Simulation summary

r2SCAN run on Heusler Co₂HfGa (110) surface, Co₂HfGa termination above Co₂HfGa finished: tensile surface stress averaged over directions = 2.6 N/m
r2SCAN run on LaScRh₂Ga₂ (0001) surface in P3̄m1, a half-occupied layer of La termination above Ga finished: tensile surface stress averaged over directions = -0.1 N/m
r2SCAN run on L21 Co₂ZrAl (111) surface, a half-occupied layer of Zr termination above Co finished: tensile surface stress averaged over directions = 2.8 N/m
r2SCAN run on Mo₂N (001) surface in Pmmn, N termination above Mo finished: tensile surface stress averaged over directions = 3.7 N/m
r2SCAN run on 4H-ZnS (213̄0) surface, a half-occupied layer of Zn₂S₂ termination above ZnS finished: tensile surface stress averaged over directions = -0.1 N/m
r2SCAN+rVV10 run on Sr₃Te₂Se (101̄1) surface in P3̄m1, a half-occupied layer of Se termination above Sr finished: tensile surface stress averaged over directions = -0.1 N/m
r2SCAN run on KLuS₂ (101̄1) surface in R3̄m, a half-occupied layer of K termination above S finished: tensile surface stress averaged over directions = 0.5 N/m
r2SCAN run on Zr₅C₃As₂ (011̄2) surface in R3̄m, As termination above Zr, Zr, C and ZrC finished: tensile surface stress averaged over directions = 1.1 N/m
r2SCAN run on RhSb2 in P21/c, (100) surface, ending in Sb over Rh finished: tensile surface stress averaged over directions = 0.3 N/m
r2SCAN run on Mg2ZnN2 in I4/mmm, (001) surface, ending in Mg over N finished: tensile surface stress averaged over directions = 3.0 N/m
r2SCAN+rVV10 run on CuHg₂AlTe₄ (110) surface in Pmn2₁, CuTe termination above HgTe finished: tensile surface stress averaged over directions = 0.1 N/m
r2SCAN+U run on TaVO₄ (110) surface in C2/m, O termination above O and V finished: tensile surface stress averaged over directions = 2.0 N/m
r2SCAN run on CaBiO(PO₄) in P1̄, (001) facet, O termination above Bi finished: tensile surface stress averaged over directions = -0.6 N/m
r2SCAN run on NaCl-type CdS (100) surface, CdS termination above CdS finished: tensile surface stress averaged over directions = 0.6 N/m
r2SCAN run on Hf₂ZrN (110) surface in Cmmm, a half-occupied layer of Zr termination above Hf finished: tensile surface stress averaged over directions = 1.6 N/m
r2SCAN run on orthorhombic MnCoSi in Pnma, (101) surface, ending in MnSi over Mn finished: tensile surface stress averaged over directions = 0.0 N/m
r2SCAN run on SrInAsO (112̄0) surface in P6₃mc, SrInAsO termination above SrInAsO finished: tensile surface stress averaged over directions = -0.2 N/m
r2SCAN run on Dy₂Ni₂Al (011) surface in Immm, Dy termination above Ni finished: tensile surface stress averaged over directions = 1.6 N/m
r2SCAN run on TmRuGe in Pnma, (100) surface, ending in Tm over Ru finished: tensile surface stress averaged over directions = 2.0 N/m
r2SCAN run on Gd2Cu2In in P4/mbm, (201) surface, ending in Cu over Gd finished: tensile surface stress averaged over directions = 0.9 N/m
r2SCAN run on β-Au₂Al (021) surface, Au₂Al termination above Au finished: tensile surface stress averaged over directions = 0.9 N/m
r2SCAN run on TbNi₂B₂ (310) surface in C2/c, NiB₂ termination above Tb finished: tensile surface stress averaged over directions = 2.2 N/m
r2SCAN+rVV10 run on Tb₁₆B₄Br₂₃ (001) surface in C2/m, Br (out of 3 Br) termination above 2 Br (out of 3 Br) and 2 Tb finished: tensile surface stress averaged over directions = 0.0 N/m
r2SCAN run on Ni₄B₃ (110) surface in C2/c, B termination above B and 2 Ni finished: tensile surface stress averaged over directions = 4.2 N/m
r2SCAN run on Zr₂ZnN (010) surface in Cmcm, Zn termination above Zr finished: tensile surface stress averaged over directions = 0.7 N/m
r2SCAN run on CuScZrS₄ (011) surface in Imma, a half-occupied layer of Sc termination above Cu finished: tensile surface stress averaged over directions = -0.6 N/m
r2SCAN run on Ca3Ga4Ge2 in C2/m, (100) surface, ending in half a plane of Ca over Ga finished: tensile surface stress averaged over directions = 0.2 N/m
r2SCAN run on YbAuIn (101̄0) surface in P6̄2m, a half-occupied layer of YbAuIn termination above In finished: tensile surface stress averaged over directions = 0.6 N/m
r2SCAN run on BiMnSnO₆ (100) surface in P4₂nm, O termination above 2 O, BiMnSn, 2 O, O, O and 2 O finished: tensile surface stress averaged over directions = 0.4 N/m
r2SCAN run on Sr₂Ru₂Ge₂N (100) surface in C2/m, a half-occupied layer of N termination above Sr finished: tensile surface stress averaged over directions = 0.5 N/m
r2SCAN run on Ag3VO4 in C2/c, (31-2) surface, ending in O over 2 O finished: tensile surface stress averaged over directions = 1.0 N/m
r2SCAN run on SrCa6Ag2 in C2/m, (010) surface, ending in SrCa6Ag2 over SrCa6Ag2 finished: tensile surface stress averaged over directions = 0.6 N/m